Calculated properties

With transition-state theory on r²SCAN+rVV10, we obtain for the reaction C6H15O3Si* + H2 → Si(nPr)(OMe)3 + H* at a full inhibitor layer of trimethoxy(propyl)silane (bound by Si(nPr)(OMe)3 → SiC6H15O3* + ½ H2; 1.8 per nm²) on clean Pt(111) (1.67 nm² surface unit cell, gas-phase pressure of 10 Pa) (remark: this method missed its lab check on layers' densities and losses; the saddle may be that of another motion) a Arrhenius activation energy of the reaction from the adsorbed state (250 °C) of 0.19 eV, a log10 of the prefactor of the reaction from the adsorbed state in s⁻¹ (250 °C) of 11.7, a log10 of the rate constant of the reaction from the adsorbed state in s⁻¹ (250 °C) of 9.9, a log10 of the reverse rate constant in s⁻¹ (250 °C) of 3.5 and a log10 of the reaction probability per collision (250 °C) of -3.5. With transition-state theory on r²SCAN+rVV10, we obtain for tricarbonyl(trimethylenemethane)ruthenium adsorbed on a full inhibitor layer of FC6H4NH2 (bound by FC6H4NH2 → C6H5NF* + ½ H2; 2.5 per nm²), less one molecule per cell, on clean Ru(0001) (1.57 nm² surface unit cell, gas-phase pressure of 10 Pa) (remark: not checked against measurements; it binds more strongly between the inhibitors; with estimated vibrations) a log10 of the equilibrium fractional coverage by the intact molecule, ignoring reactions (250 °C) of -8.4. Calculations on the reaction [C4H9S]* + HfCl4 → Cl* + [C4H9S]HfCl3* at a full inhibitor layer of butanethiol (bound by BuSH + OH* → C4H9S* + H2O; 5.5 per nm²) on hydroxylated (0001) face of hexagonal wurtzite ZnO with OH in bridging positions at 5.6 groups per nm² (1.44 nm² surface unit cell, gas-phase pressure of 10 Pa) with transition-state theory on optB88-vdW//r²SCAN+rVV10 (remark: not checked against measurements; from a constrained structure, not a true saddle; in the adsorbed product the ligand only bridges to the surface; other bonds change too; the polar slab has an unscreened field; the top may be a constrained point on the way into the layer; the top of the way in, as none of the reaction's own was located; with estimated vibrations) yield a log10 of the reverse rate constant in s⁻¹ (250 °C) of 1.2. Calculations on the reaction O-[C6H12BO2]* + HfCl4 → O-HfCl3* + [C6H12BO2]Cl at a full inhibitor layer of pinacolborane (bound by HBpin + H* → BC6H12O2* + H2; 3.3 per nm²) on amorphous HfO2 surface bearing 6.7 OH groups per nm² (1.19 nm² surface unit cell) with optB88-vdW//r²SCAN+rVV10 (remark: not checked against measurements; a surface atom is drawn up, over an unknown barrier; includes a rearrangement of the surface; one patch of a glass that a learned potential made; other bonds change too) yield a reaction energy (from the separated reactants to the adsorbed products) of -0.13 eV and a reaction energy (from the separated reactants to the separated products) of 0.20 eV.